Computed values

rhombohedral CuScAsCl [R3m, #160] by LDA => magnetic moment 0.00 μB per atom